Simulation summary

Calculations on substitutional As on the In site (As_In) in zinc-blende indium(III) phosphide (F-43m, no. 216) (with 1 × 10²⁰ cm⁻³ of charge-neutral defects) with r2SCAN + T-matrix and Boltzmann transport (remark: this method missed its lab check) yield an average phonon-defect scattering rate at 0.5 THz of 0.76 ns⁻¹, an average phonon-defect scattering rate at 1 THz of 27 ns⁻¹, an average phonon-defect scattering rate at 1.5 THz of 150 ns⁻¹, an average phonon-defect scattering rate at 2 THz of 52 ns⁻¹ and an average phonon-defect scattering rate at 3 THz of 59 ns⁻¹.